DFT results

With r²SCAN+rVV10, we obtain for KCeHgCl6 in P-31c a principal EFG component Vzz at the Hg site of -1.03 ×10²¹ V/m² and a ηQ(Hg) of 0.00.
With r2SCAN, we obtain for CaMgPt2 in Pmmm a principal EFG component Vzz at the Pt site of -15.5 ×10²¹ V/m² and a ηQ(Pt) of 0.15.
Calculations on ZnPtNb2 in Pmmm, No. 47 with r2SCAN yield a principal EFG component Vzz at the Pt site of -12.7 ×10²¹ V/m² and a ηQ(Pt) of 0.76.
Calculations on rubidium tetrafluoroaurate (RbAuF4) in I4/mcm, No. 140 with r2SCAN yield a principal EFG component Vzz at the Au site of -16.1 ×10²¹ V/m² and a ηQ(Au) of 0.08.
Calculations on Sn3PtIr2Y3 in P-62m, No. 189 with r2SCAN yield a principal EFG component Vzz at the Pt site of 7.70 ×10²¹ V/m² and a ηQ(Pt) of 0.00.
With r²SCAN+rVV10, we obtain for Hg2BeTe3 in Cmc21 a principal EFG component Vzz at the Hg site of 2.08 ×10²¹ V/m², a ηQ(Hg) of 0.96, an abs(CQ) for Hg of 19.5 MHz and a highest pure quadrupole resonance frequency of mercury of 11.1 MHz.
Calculations on AuPd2AgO4 in P2/m, No. 10 with r2SCAN yield a principal EFG component Vzz at the Au site of -26.8 ×10²¹ V/m², a ηQ(Au) of 0.36, an abs(CQ) for Au of 355 MHz and a highest pure quadrupole resonance frequency of gold of 181 MHz.
Calculations on Li5Pt2Si in P-4m2 with r2SCAN yield a principal EFG component Vzz at the Pt site of 17.1 ×10²¹ V/m² and a ηQ(Pt) of 0.93.
With r2SCAN, we obtain for In2Pt2RhY3Ge in Amm2, No. 38 a principal EFG component Vzz at the Pt site of 41.8 ×10²¹ V/m² and a ηQ(Pt) of 0.07.
With r2SCAN, we obtain for Au2Ba6As in Pnnm, No. 58 a principal EFG component Vzz at the Au site of 7.22 ×10²¹ V/m², a ηQ(Au) of 0.04, an abs(CQ) for Au of 95.5 MHz and a highest pure quadrupole resonance frequency of gold of 47.7 MHz.
Calculations on Au12Ge in Im-3, No. 204 with r2SCAN yield a principal EFG component Vzz at the Au site of 5.99 ×10²¹ V/m², a ηQ(Au) of 0.18, an abs(CQ) for Au of 79.2 MHz and a highest pure quadrupole resonance frequency of gold of 39.8 MHz.
Calculations on AuRuP2O8 in P-1, No. 2 with r2SCAN yield a principal EFG component Vzz at the Au site of -19.9 ×10²¹ V/m², a ηQ(Au) of 0.55, an abs(CQ) for Au of 263 MHz and a highest pure quadrupole resonance frequency of gold of 138 MHz.
Calculations on NpOs2Si2 in I4/mmm with r2SCAN yield a principal EFG component Vzz at the Os site of 13.7 ×10²¹ V/m², a ηQ(Os) of 0.09, an abs(CQ) for Os of 285 MHz and a highest pure quadrupole resonance frequency of osmium of 143 MHz.
Calculations on OsSr2CsO5 in Immm, No. 71 with r2SCAN yield a principal EFG component Vzz at the Os site of 22.7 ×10²¹ V/m², a ηQ(Os) of 0.45, an abs(CQ) for Os of 473 MHz and a highest pure quadrupole resonance frequency of osmium of 244 MHz.
With r2SCAN, we obtain for ZnPt2Y in Pnma, No. 62 a principal EFG component Vzz at the Pt site of -13.9 ×10²¹ V/m² and a ηQ(Pt) of 0.60.
Calculations on HgLiNa2F6 in P1, No. 1 with r2SCAN yield a principal EFG component Vzz at the Hg site of -15.8 ×10²¹ V/m² and a ηQ(Hg) of 0.16.
Calculations on In2Hg3Se6 in R3, No. 146 with r²SCAN+rVV10 yield a principal EFG component Vzz at the Hg site of -19.4 ×10²¹ V/m², a ηQ(Hg) of 0.38, an abs(CQ) for Hg of 181 MHz and a highest pure quadrupole resonance frequency of mercury of 92.8 MHz.
With r2SCAN, we obtain for CaY2CuAu2In3 in Amm2 a principal EFG component Vzz at the Au site of 24.1 ×10²¹ V/m² and a ηQ(Au) of 0.24.
Calculations on Sr2RhPt3Sn4 in P-4m2 with r2SCAN yield a principal EFG component Vzz at the Rh site of 0.96 ×10²¹ V/m².
With r2SCAN, we obtain for Ga2InIr in Cmcm, No. 63 a principal EFG component Vzz at the Ir site of -17.4 ×10²¹ V/m², a ηQ(Ir) of 0.73, an abs(CQ) for Ir of 344 MHz and a highest pure quadrupole resonance frequency of iridium of 187 MHz.
Calculations on IrFeMgO6 in P-31c, No. 163 with r²SCAN+U yield a principal EFG component Vzz at the Ir site of 13.0 ×10²¹ V/m², a ηQ(Ir) of 0.00, an abs(CQ) for Ir of 256 MHz and a highest pure quadrupole resonance frequency of iridium of 128 MHz.
Calculations on Ir2Mg2Ge in Immm, No. 71 with r2SCAN yield a principal EFG component Vzz at the Ir site of -36.5 ×10²¹ V/m² and a ηQ(Ir) of 0.07.
With r2SCAN, we obtain for AlGa2Au2 in P63/mmc, No. 194 a principal EFG component Vzz at the Au site of -19.3 ×10²¹ V/m², a ηQ(Au) of 0.00, an abs(CQ) for Au of 255 MHz and a highest pure quadrupole resonance frequency of gold of 127 MHz.
With r2SCAN, we obtain for Cu3PtLa2 in Pmm2, No. 25 a principal EFG component Vzz at the Pt site of 25.1 ×10²¹ V/m² and a ηQ(Pt) of 0.34.